crystal  system  method  remark  result
amorphous ternary oxide containing indium and gallium in a mole ratio of 2 to 1  In atom (bonded to 6 O at 2.10 to 2.29 Å), defect-free, quenched sample 2  HSE06 on r2SCAN geometries  such values missed their lab check, which had only other elements; a learned potential made the glass; the sign means little, as η is near 1  quadrupole coupling C_Q of ¹¹⁵In 138 MHz
amorphous InGaZnO4  In atom (bonded to 5 O; 2.66 Å from the defect) at interstitial H (charge +1; as a hydroxyl; nearest metals Ga at 2.3 Å, In at 2.7 Å, In at 2.8 Å, Ga at 2.8 Å and In at 3.0 Å)  HSE06 on r2SCAN geometries  such values missed their lab check, which had only other elements; a learned potential made the glass  quadrupole coupling C_Q of ¹¹⁵In -199 MHz
amorphous ternary oxide containing indium and zinc in a mole ratio of 2 to 1  In atom (bonded to 6 O at 2.06 to 2.51 Å), defect-free, quenched sample 1  DFT (r2SCAN)  such values missed their lab check, which had only other elements; a learned potential made the glass; the sign means little, as η is near 1  quadrupole coupling C_Q of ¹¹⁵In 193 MHz; field-gradient asymmetry η 0.90
a-In–Ga–Zn–O with cation ratio In:Ga:Zn = 3:2:1  In atom (bonded to 5 O at 2.05 to 2.40 Å), defect-free, quenched sample 1  HSE06 on r2SCAN geometries  such values missed their lab check, which had only other elements; a learned potential made the glass  quadrupole coupling C_Q of ¹¹⁵In 196 MHz
a-In–Ga–Zn–O with cation ratio In:Ga:Zn = 5:1:6  In atom (bonded to 5 O; 2.78 Å from the defect) at interstitial H (charge +1; as a hydroxyl; nearest metals Zn at 2.2 Å, Zn at 2.3 Å, Zn at 2.4 Å, In at 2.8 Å and In at 2.9 Å)  HSE06 on r2SCAN geometries  such values missed their lab check, which had only other elements; a learned potential made the glass  quadrupole coupling C_Q of ¹¹⁵In 334 MHz
amorphous In<sub>2</sub>O<sub>3</sub>  In atom (bonded to 5 O at 2.08 to 2.18 Å), defect-free, quenched sample 2  DFT (r2SCAN)  such values missed their lab check, which had only other elements; a learned potential made the glass  quadrupole coupling C_Q of ¹¹⁵In 267 MHz; field-gradient asymmetry η 0.35
a-In–Ga–Zn–O with cation ratio In:Ga:Zn = 4:2:3  In atom (bonded to 5 O at 2.09 to 2.24 Å), defect-free, quenched sample 5  LAK on r2SCAN geometries  such values missed their lab check, which had only other elements; a learned potential made the glass  quadrupole coupling C_Q of ¹¹⁵In 161 MHz
amorphous In-Ga-Zn oxide (In:Ga:Zn = 10:1:1)  In atom (bonded to 5 O; to 6 O without the defect; 2.83 Å from the defect) at an O vacancy holding two H (charge +2; as one H on metal and a hydroxyl; the missing O was bonded to 3 In and 1 Zn; nearest metals In at 1.9 Å, In at 2.3 Å, Zn at 2.6 Å, In at 2.8 Å and In at 3.4 Å)  LAK on r2SCAN geometries  such values missed their lab check, which had only other elements; a learned potential made the glass  quadrupole coupling C_Q of ¹¹⁵In -298 MHz
amorphous ternary oxide containing indium and gallium in a mole ratio of 3 to 1  In atom (bonded to 4 O; to 5 O without the defect; 2.52 Å from the defect) at an O vacancy (charge +2; the missing O was bonded to 4 In; nearest metals In at 2.4 Å, In at 2.5 Å, In at 2.6 Å, In at 3.1 Å and In at 3.2 Å)  DFT (r2SCAN)  such values missed their lab check, which had only other elements; a learned potential made the glass; includes a lasting rearrangement of the glass  quadrupole coupling C_Q of ¹¹⁵In -178 MHz; field-gradient asymmetry η 0.62
a-In–Ga–Zn–O with cation ratio In:Ga:Zn = 5:1:3  In atom (bonded to 6 O at 2.13 to 2.27 Å) (the lower in coupling of 2 such), defect-free, quenched sample 2  r2SCAN with semicore states  such values missed their lab check, which had only other elements; a learned potential made the glass  quadrupole coupling C_Q of ¹¹⁵In -162 MHz
a-In–Ga–Zn–O with cation ratio In:Ga:Zn = 4:1:1  In atom (bonded to 5 O at 2.10 to 2.29 Å), defect-free, quenched sample 4  DFT (r2SCAN)  such values missed their lab check, which had only other elements; a learned potential made the glass  quadrupole coupling C_Q of ¹¹⁵In 222 MHz; field-gradient asymmetry η 0.84
amorphous ternary oxide containing indium and zinc in a mole ratio of 5 to 1  In atom (bonded to 5 O; 3.50 Å from the defect) at interstitial H (charge -1; as H on metal; nearest metals In at 1.9 Å, In at 2.0 Å, In at 2.2 Å, In at 3.2 Å and Zn at 3.3 Å)  LAK on r2SCAN geometries  such values missed their lab check, which had only other elements; a learned potential made the glass; usually not the lowest form at this charge  quadrupole coupling C_Q of ¹¹⁵In -317 MHz
a-In–Ga–Zn–O with cation ratio In:Ga:Zn = 1:1:2  In atom (bonded to 5 O at 2.05 to 2.28 Å), defect-free, quenched sample 5  DFT (r2SCAN)  such values missed their lab check, which had only other elements; a learned potential made the glass  quadrupole coupling C_Q of ¹¹⁵In 305 MHz; field-gradient asymmetry η 0.15
amorphous In-Ga oxide (In:Ga = 1:1)  In atom (bonded to 6 O at 2.10 to 2.36 Å) (the lower in coupling of 2 such), defect-free, quenched sample 3  DFT (r2SCAN)  such values missed their lab check, which had only other elements; a learned potential made the glass  quadrupole coupling C_Q of ¹¹⁵In 72 MHz; field-gradient asymmetry η 0.51
a-In–Ga–Zn–O with cation ratio In:Ga:Zn = 3:1:2  In atom (neighbours O at 2.09, 2.11, 2.12, 2.15 and 2.20 Å; nearest metal Zn at 3.01 Å; 2.45 Å from the defect) at an O vacancy (charge +2; the missing O was bonded to 2 In and 1 Ga; nearest metals In at 2.2 Å, In at 2.5 Å, Ga at 3.0 Å, Ga at 3.1 Å and In at 3.3 Å)  DFT (r2SCAN)  such values missed their lab check, which had only other elements; a learned potential made the glass; includes a lasting rearrangement of the glass  quadrupole coupling C_Q of ¹¹⁵In 283 MHz; field-gradient asymmetry η 0.73
amorphous ternary oxide containing indium and zinc in a mole ratio of 1 to 1  In atom (bonded to 5 O and 1 H; to 5 O without the defect; 2.35 Å from the defect) at an O vacancy holding two H (charge +2; as one H on metal and a hydroxyl; the missing O was bonded to 4 In; nearest metals In at 1.9 Å, In at 2.2 Å, In at 2.3 Å, In at 2.3 Å and Zn at 3.5 Å)  LAK on r2SCAN geometries  such values missed their lab check, which had only other elements; a learned potential made the glass  quadrupole coupling C_Q of ¹¹⁵In 161 MHz
amorphous In-Ga-Zn oxide (In:Ga:Zn = 2:1:2)  In atom (bonded to 5 O; 2.99 Å from the defect) at interstitial H (charge -1; as H on metal; nearest metals Ga at 1.7 Å, In at 1.9 Å, In at 3.0 Å, Ga at 3.0 Å and In at 3.2 Å)  DFT (r2SCAN)  such values missed their lab check, which had only other elements; a learned potential made the glass; usually not the lowest form at this charge  quadrupole coupling C_Q of ¹¹⁵In 165 MHz; field-gradient asymmetry η 0.66
amorphous In-Ga-Zn oxide (In:Ga:Zn = 1:4:1)  In atom (bonded to 6 O; to 5 O without the defect; 2.86 Å from the defect) at interstitial H (charge -1; as a hydroxyl; nearest metals Ga at 2.6 Å, In at 2.7 Å, In at 2.8 Å, In at 2.9 Å and Zn at 2.9 Å)  HSE06 on r2SCAN geometries  such values missed their lab check, which had only other elements; a learned potential made the glass; metals trap two of the electrons, and in HSE06 such forms are almost never as stable as charge +1; includes a lasting rearrangement of the glass  quadrupole coupling C_Q of ¹¹⁵In -211 MHz
a-In–Ga–Zn–O with cation ratio In:Ga:Zn = 3:1:1  In atom (bonded to 5 O; to 6 O without the defect; 2.37 Å from the defect) at an O vacancy (charge +2; the missing O was bonded to 4 In; nearest metals In at 2.3 Å, In at 2.4 Å, In at 2.5 Å, In at 2.6 Å and In at 3.6 Å)  LAK on r2SCAN geometries  such values missed their lab check, which had only other elements; a learned potential made the glass  quadrupole coupling C_Q of ¹¹⁵In -333 MHz
a-In–Ga–Zn–O with cation ratio In:Ga:Zn = 2:1:1  In atom (bonded to 6 O; 3.12 Å from the defect) at interstitial H (charge -1; as a hydroxyl; nearest metals In at 2.8 Å, In at 2.8 Å, In at 2.9 Å, In at 3.0 Å and In at 3.1 Å)  HSE06 on r2SCAN geometries  such values missed their lab check, which had only other elements; a learned potential made the glass; it may ionize in a larger cell; metals trap two of the electrons, and in HSE06 such forms are almost never as stable as charge +1; includes a lasting rearrangement of the glass  quadrupole coupling C_Q of ¹¹⁵In 362 MHz
amorphous ternary oxide containing indium and zinc in a mole ratio of 1 to 3  In atom (bonded to 5 O at 2.05 to 2.18 Å), defect-free, quenched sample 3  DFT (r2SCAN)  such values missed their lab check, which had only other elements; a learned potential made the glass  quadrupole coupling C_Q of ¹¹⁵In 119 MHz; field-gradient asymmetry η 0.70
a-In–Ga–Zn–O with cation ratio In:Ga:Zn = 1:3:6  In atom (bonded to 5 O at 2.05 to 2.25 Å), defect-free, quenched sample 2  r2SCAN with semicore states  such values missed their lab check, which had only other elements; a learned potential made the glass; the sign means little, as η is near 1  quadrupole coupling C_Q of ¹¹⁵In 197 MHz
amorphous In-Ga-Zn oxide (In:Ga:Zn = 2:2:1)  In atom (bonded to 6 O; 2.87 Å from the defect) at interstitial H (charge +1; as a hydroxyl; nearest metals Ga at 2.4 Å, Zn at 2.6 Å, In at 2.7 Å, Ga at 2.8 Å and In at 2.9 Å)  LAK on r2SCAN geometries  such values missed their lab check, which had only other elements; a learned potential made the glass  quadrupole coupling C_Q of ¹¹⁵In -151 MHz
a-In–Ga–Zn–O with cation ratio In:Ga:Zn = 1:2:1  In atom (bonded to 6 O at 2.06 to 2.50 Å), defect-free, quenched sample 4  DFT (r2SCAN)  such values missed their lab check, which had only other elements; a learned potential made the glass  quadrupole coupling C_Q of ¹¹⁵In 227 MHz; field-gradient asymmetry η 0.85